formula & space group & case & theory & calculated band gap [eV] \\
\hline
Ti2CoAl3 & P4mm & at 7.5 GPa & r²SCAN & 0.00 \\